Calculated properties

crystal; space group; functional; remark; mean electron effective mass [m_e]
Ge2P2Te5; P-3m1; DFT-r2SCAN; doubtful: the gap is so narrow that the bands may be inverted; 0.05
ordered Sr0.5Ca0.5WO4; I-4; DFT-PBEsol; doubtful; 3.32
MgH4O2I2; C2/m; DFT (LDA); -; 0.32
CaSn5Te6; C2/m; DFT-HSE06; -; 0.14